Calculated properties

* Sr5Ti5O13 [P-1, triclinic]: r2SCAN+DMFT at 600 K resistivity's change with a tenth of the assumed scattering rate 57 %
* MnFe3Al4 [P4/mmm], double counting: fixed, bands: r2scan, kelvin: 600: r2SCAN+DMFT at 600 K with a fixed double counting resistivity's change with a tenth of the assumed scattering rate 43 %, paramagnet's power factor at 600 K by DMFT 0.5 μW/(cm K²), paramagnet's electronic thermal conductivity at 600 K by DMFT 26.5 W/(m K)
* cubic perovskite strontium ferrate(IV): r2SCAN+DMFT at 600 K resistivity's change with a tenth of the assumed scattering rate 11 %, paramagnet's electronic thermal conductivity at 600 K by DMFT 2.9 W/(m K), paramagnet's power factor at 600 K by DMFT 4.6 μW/(cm K²)
* BaNd2Mn2O7 [I4/mmm, tetragonal]: PBEsol+DMFT at 600 K resistivity's change with a tenth of the assumed scattering rate 5 %, paramagnet's electronic thermal conductivity at 600 K by DMFT 1.4 W/(m K), paramagnet's power factor at 600 K by DMFT 0.1 μW/(cm K²)
* L12 FeNi3 [Pm-3m, cubic], j: 0.3, double counting: fixed, bands: r2scan, kelvin: 600: r2SCAN+DMFT at 600 K with J = 0.3 eV and a fixed double counting resistivity's change with a tenth of the assumed scattering rate 51 %